| Crystal | Symmetry | Case | Method | Result | observed |
|---|---|---|---|---|---|
| HfZrS$_{4}$ | P2$_{1}$/m, #11 | Sb dopant on a Zr site, 1 in 4 | PET-OMat-S (machine-learned potential) | substitution energy E$_{sub}$ 4.66 eV | - |
| PtPdSi(100) slab | I-4m2, #119 | 8.2 Å film | GGA-PBE | mean nearest-neighbour distance 2.435 Å; distance between the top and bottom atomic planes of the slab 6.078 Å; min. internuclear distance 2.418 Å | - |
| pyrite-type PtP2 | Pa-3 | - | HSE06@PBE | calculated min. direct gap 2.129 eV | - |
| HfZrTi$_{2}$N$_{4}$ | C2/m, #12 | neutral missing Zr atom, 32-atom cell | r²SCAN | mean density of states in a window of roughly ±0.4 eV centred on E$_{F}$ 0.313 states/eV per atom | - |
| ZrTa2C3 | P-3m1 | V substituting for Zr, 1 in 4 | r²SCAN | a 3.182 Å; c-axis lattice parameter 7.803 Å; ⟨d⟩ from the doped site to its 6 NNs 2.244 Å; ΔV/V (per-atom volumes) -2.381 % | - |
| BiSb$_{3}$Te$_{6}$ | Pm, #6 | two-dimensional crystal, 1 layer | PBE+D3(BJ) | conduction band minimum below the vacuum level 4.20 eV | - |
| chromium(II) fluoride(010) slab | P2$_{1}$/c, #14 | 11.6 Å film | GGA-PBEsol | maximum local spin moment 3.070 Bohr magnetons | - |
| tetragonal Zn₄TeSeS₂ | P4̄2m | - | SCAN | electron effective mass m* 0.16 m_0 | - |
| CdCaAsCl(11-20) slab | P-6m2, #187 | 7.0 Å film | PET-MAD-S 1.6 (machine-learned potential) | E$_{surf}$ 0.29 J/m² | - |
| Ca2Sn | Pnma | Sr substituting for Ca (4-fold site), 1 in 16 | GGA-PBE | substitution energy E$_{sub}$ 0.24 eV | - |
| Re | P63/mmc | - | GGA-PBE | a 2.774 Å; c-axis lattice parameter 8.949 Å; crystallographic density D$_{x}$ 20.74 g/cc; mean nearest-neighbour distance 2.751 Å; min. internuclear distance 2.751 Å | Re (hexagonal, P63/mmc): density = 21 g/cm³ (293.15 K) |
| CoNiGeSi(010) slab | Pmc2$_{1}$, #26 | 5.8 Å film | RPBE | calculated band gap 0.00 eV | - |
| CuPt-ordered AlGaAs2 | R3m | (11-20) surface, 4.0 Å film | RPBE+D3 | conduction band minimum below the vacuum level 3.40 eV | - |
| In4GaP3As2 | R3m | (11-20) surface, 6.2 Å film | PBE+D3 | valence band maximum below the vacuum level 5.10 eV | - |
| Ge$_{11}$C | P3m1, #156 | neutral missing Ge atom (site 6 of 11), 36-atom cell, C-rich | MACE-MPA-0 (machine-learned potential) | defect formation energy 0.90 eV | - |
| Ga$_{2}$Al$_{2}$C$_{3}$(11-20) slab | R-3m, #166 | 8.4 Å film | GGA-PBE | valence band maximum below the vacuum level 4.77 eV | - |